Simulation summary

triclinic NaSi2BO6 (No. 1) was studied in HSE06 hybrid DFT, where its calculated Eg^dir equals 7.12 eV. trigonal In2Se3 (No. 164) was studied in HSE06 hybrid DFT, where its calculated Eg^dir equals 1.16 eV. Experimentally, In2Se3 (phase not stated) has a smallest direct gap of 1.42 eV (direct).